Q: What does r2SCAN give for the cobalt silver telluride CoAgTe4 [P2/m]?
A: The N(E) within ~0.4 eV of E_F is 0.406 states/eV per atom and the maximum zone-centre phonon frequency ω_max of the modelled cell is 238.2 1/cm.

Q: What does HSEsol give for the sodium lithium sulfide NaLi2S9 [Imm2]?
A: The N(E) within ~0.4 eV of E_F is 0.131 states/eV per atom.

Task: estimate the BEEF-vdW result for TiTe2S [P2_1/m].
Answer: N(E) within ~0.4 eV of E_F 0.307 states/eV per atom and ΔH_mix relative to TiS3 (P21/m) and TiTe3 (P21/m) 8.327 meV/atom

Task: estimate the LDA result for TiNiGe [P-62m].
Answer: N(E) within ~0.4 eV of E_F 0.702 states/eV per atom

Q: What does PBEsol give for intermetallic BaPd2Sn [C2/m]?
A: The N(E) within ~0.4 eV of E_F is 0.581 states/eV per atom.

Q: What does PBEsol+SOC give for L12 GaFe3?
A: The N(E) within ~0.4 eV of E_F is 0.696 states/eV per atom, the maximum atom-resolved spin moment is 2.345 μ_B and the largest single-atom μ_orb (magnitude) is 0.063 μ_B.
When GaFe3 (Fm-3m) is measured, the ordered moment is 2.18 μB (for Fe, 298 K, site D).

Task: estimate the HSE06 result for ZrTa2Rh9 [P-3m1].
Answer: N(E) within ~0.4 eV of E_F 0.409 states/eV per atom

Task: estimate the r2SCAN result for AlGa5N2Sb4 [P3m1].
Answer: N(E) within ~0.4 eV of E_F 0.131 states/eV per atom

Task: estimate the optPBE-vdW result for InSb-IV [Cmcm].
Answer: N(E) within ~0.4 eV of E_F 0.435 states/eV per atom

Q: What does PBEsol give for MgRuAl [Pmmm]?
A: The N(E) within ~0.4 eV of E_F is 0.514 states/eV per atom, the spin polarization near E_F is -2.41 % and the maximum atom-resolved spin moment is 0.191 μ_B.

Q: What does PBEsol give for Y3N2 [C2/m]?
A: The N(E) within ~0.4 eV of E_F is 0.433 states/eV per atom and the maximum zone-centre phonon frequency ω_max of the modelled cell is 467.6 1/cm.

Q: What does PBEsol give for Bi3GaIn2Cd3S3 [Cm] (lattice fixed to that of Cd3In2GaSb3S3)?
A: The N(E) within ~0.4 eV of E_F is 0.095 states/eV per atom.

Q: What does HSE06 give for intermetallic Sc2Pb [P6_3/mmc]?
A: The N(E) within ~0.4 eV of E_F is 1.051 states/eV per atom.

Q: What does SCAN give for RhSn [P213]?
A: The N(E) within ~0.4 eV of E_F is 0.350 states/eV per atom.

Q: What does PBEsol+SOC give for CrNiAuPd [Pmmm]?
A: The N(E) within ~0.4 eV of E_F is 1.006 states/eV per atom, the maximum atom-resolved spin moment is 2.977 μ_B and the largest single-atom μ_orb (magnitude) is 0.053 μ_B.

Task: estimate the PBEsol result for La2RuAlO6 [R-3].
Answer: N(E) within ~0.4 eV of E_F 0.407 states/eV per atom, spin polarization near E_F -54.37 %, Hill shear modulus 60.98 GPa, Young's modulus (Voigt–Reuss–Hill average) 166.0 GPa, C11 283.9 GPa and C12 179.2 GPa

Task: estimate the PBEsol result for the aluminum bismuth selenide AlBiSe2 [C2/c].
Answer: N(E) within ~0.4 eV of E_F 0.136 states/eV per atom, Hill shear modulus 20.99 GPa, Young's modulus (Voigt–Reuss–Hill average) 56.72 GPa, maximum zone-centre phonon frequency ω_max of the modelled cell 364.0 1/cm, Poisson's ratio (Voigt–Reuss–Hill average) 0.351 and polycrystalline longitudinal sound velocity 3.715 km s⁻¹

Task: estimate the r²SCAN+SOC result for AlB3PNAs2 [Cm].
Answer: N(E) within ~0.4 eV of E_F 0.050 states/eV per atom

Task: estimate the PBEsol result for intermetallic Cr3Co6InGa2 [Immm].
Answer: N(E) within ~0.4 eV of E_F 1.021 states/eV per atom, spin polarization near E_F 75.86 %, Hill shear modulus 76.94 GPa, Young's modulus (Voigt–Reuss–Hill average) 206.3 GPa, maximum zone-centre phonon frequency ω_max of the modelled cell 275.9 1/cm and maximum atom-resolved spin moment 1.634 μ_B

Task: estimate the PBEsol result for Ba3SrGa4Si4 [P-6m2] (-0.75% uniaxial strain along [0001]).
Answer: N(E) within ~0.4 eV of E_F 0.458 states/eV per atom, ΔE vs. the undeformed cell 0.324 meV/atom and σ (uniaxial, tension positive) -0.575 GPa

Task: estimate the LAK result for the tungsten aluminum boride W8Al3B [P422].
Answer: N(E) within ~0.4 eV of E_F 0.544 states/eV per atom

Task: estimate the PBEsol result for intermetallic Zr3Ir6Fe2Co [C2/m].
Answer: N(E) within ~0.4 eV of E_F 0.985 states/eV per atom, spin polarization near E_F -22.75 %, Hill shear modulus 124.6 GPa, Young's modulus (Voigt–Reuss–Hill average) 319.6 GPa, maximum zone-centre phonon frequency ω_max of the modelled cell 246.7 1/cm and maximum atom-resolved spin moment 2.012 μ_B

Q: What does LDA give for W3TiS6Te2 [P3m1]?
A: The N(E) within ~0.4 eV of E_F is 0.174 states/eV per atom.

Task: estimate the PBEsol result for the strontium gold antimonide SrAuSb [Amm2].
Answer: N(E) within ~0.4 eV of E_F 0.272 states/eV per atom

Q: What does PBEsol+SOC give for InSc3Ag2 [P4/mmm]?
A: The N(E) within ~0.4 eV of E_F is 0.956 states/eV per atom.

Q: What does HSE12s give for the zirconium titanium niobium nitride ZrTiNbN3 [I4mm]?
A: The N(E) within ~0.4 eV of E_F is 0.341 states/eV per atom.

Task: estimate the LDA+SOC result for the strontium iron copper oxide Sr3FeCu2O6 [C2/m].
Answer: N(E) within ~0.4 eV of E_F 0.231 states/eV per atom, maximum atom-resolved spin moment 2.553 μ_B and largest single-atom μ_orb (magnitude) 0.071 μ_B

Q: What does revTPSS give for CdPbSb2 [I-42d]?
A: The N(E) within ~0.4 eV of E_F is 0.188 states/eV per atom.

Task: estimate the LDA result for Fe4Y4B3C [I4mm].
Answer: N(E) within ~0.4 eV of E_F 0.831 states/eV per atom

Task: estimate the HSE06 result for the tantalum titanium nitride TaTiN2 [P321] (lattice fixed to that of TaMoN2).
Answer: N(E) within ~0.4 eV of E_F 0.264 states/eV per atom

Q: What does LDA give for the titanium rhenium tin sulfide TiReSn2S8 [C2/m] (lattice fixed to that of ZrReSn2S8)?
A: The N(E) within ~0.4 eV of E_F is 0.497 states/eV per atom.

Task: estimate the r2SCAN result for intermetallic La3HfSc2Ga6 [Cmmm].
Answer: N(E) within ~0.4 eV of E_F 0.601 states/eV per atom and maximum zone-centre phonon frequency ω_max of the modelled cell 228.4 1/cm